DFT results

(110)-oriented Ta4Ir surface (I4/m, tetragonal), 10.1 Å film | r2SCAN meta-GGA | density of states within about 0.2 eV of the Fermi level 0.985 states/eV per atom
CoCuIn3 (P3m1), (11-20) surface, 4.4 Å film | DFT-LDA (remark: doubtful) | density of states within about 0.2 eV of the Fermi level 0.745 states/eV per atom
(100)-oriented Sc5Bi4Te surface (I4/m, tetragonal), 9.3 Å film | DFT (PBEsol) | density of states within about 0.2 eV of the Fermi level 0.403 states/eV per atom
La3Pt2Cu4, (001)-oriented film, about 8 Å thick ({10-11} on the underlying hexagonal axes), with Ni for the outermost Cu | r2SCAN meta-GGA | density of states within about 0.2 eV of the Fermi level 0.385 states/eV per atom
(001)-oriented oP10-CrB4 surface, 4.2 Å film | DFT-LDA | density of states within about 0.2 eV of the Fermi level 0.457 states/eV per atom | spin polarisation near the Fermi level -10.21 % | largest spin moment on one atom 1.512 μB
Zr2FeSi2 (P4/mbm) | optB88-vdW | density of states within about 0.2 eV of the Fermi level 0.557 states/eV per atom
(100)-oriented SrAg2Bi2 surface (P4/nmm, tetragonal), 9.5 Å film | SG4 | density of states within about 0.2 eV of the Fermi level 0.389 states/eV per atom
ScTi3In3 (P63/m), (10-11) surface, 7.8 Å film | HSE06 hybrid DFT | density of states within about 0.2 eV of the Fermi level 0.693 states/eV per atom
Zr2NiZn3, (10-10)-oriented film, about 9 Å thick (on the ordered crystal's own axes), with Hg for the outermost Zn | HSE12 | density of states within about 0.2 eV of the Fermi level 0.428 states/eV per atom | spin polarisation near the Fermi level 4.40 % | largest spin moment on one atom 0.849 μB
HfPdNiAl (P-6m2), (11-20) surface, 10.4 Å film | DFT-LDA | density of states within about 0.2 eV of the Fermi level 0.660 states/eV per atom
(100)-oriented Sc2Pd2Sn surface (P4/mbm, tetragonal), 3.7 Å film | DFT (PBEsol) | density of states within about 0.2 eV of the Fermi level 0.470 states/eV per atom
(110)-oriented Fe2Ni3Cu surface (P4/mmm, tetragonal), 3.5 Å film | PBEsol+SOC | density of states within about 0.2 eV of the Fermi level 1.168 states/eV per atom | largest spin moment on one atom 3.043 μB | largest orbital moment on one atom, in size 0.072 μB
(100)-oriented RuB2 surface (Pmmn, orthorhombic), 18.5 Å film | HSE06 hybrid DFT | density of states within about 0.2 eV of the Fermi level 0.140 states/eV per atom
Pt8Sn (I4/mmm), (001) surface, 5.9 Å film | r2SCAN meta-GGA | density of states within about 0.2 eV of the Fermi level 1.015 states/eV per atom
Zn4Al, (10-11)-oriented film, about 10 Å thick ({733} on the underlying cubic axes), with Cd for the outermost Zn | r2SCAN meta-GGA | density of states within about 0.2 eV of the Fermi level 0.258 states/eV per atom
MgHf4In5 (P4/mmm), (101) surface, 6.1 Å film | HSE06 hybrid DFT | density of states within about 0.2 eV of the Fermi level 0.749 states/eV per atom
Ta5W4Zn (P4/mmm), (101) surface, 12.7 Å film | vdW-DF3-opt2 | density of states within about 0.2 eV of the Fermi level 0.698 states/eV per atom
Sr4Mg3, (110)-oriented film, about 9 Å thick | DFT (PBEsol) | density of states within about 0.2 eV of the Fermi level 0.908 states/eV per atom
(100)-oriented CoPt3 surface (I4/mmm, tetragonal), 7.6 Å film | HSE06 hybrid DFT | density of states within about 0.2 eV of the Fermi level 0.441 states/eV per atom | spin polarisation near the Fermi level -20.77 % | largest spin moment on one atom 2.582 μB
Zr2NiCu (P21/m) | DFT-LDA | density of states within about 0.2 eV of the Fermi level 0.868 states/eV per atom
YNpSb2 (P4/mmm) | WC | density of states within about 0.2 eV of the Fermi level 2.008 states/eV per atom | mean Fermi velocity 0.892 10⁵ m/s | spin polarisation near the Fermi level 92.93 % | largest spin moment on one atom 3.622 μB
La2RuSi (R3m), (11-20) surface, 4.2 Å film | r2SCAN meta-GGA | density of states within about 0.2 eV of the Fermi level 1.195 states/eV per atom
(001)-oriented Au3Ag6In2 surface (C2/m, monoclinic), 10.1 Å film | DFT (PBEsol) (remark: doubtful) | density of states within about 0.2 eV of the Fermi level 0.301 states/eV per atom
Sr3Zn2Sn2 (Immm) | BEEF-vdW | density of states within about 0.2 eV of the Fermi level 0.454 states/eV per atom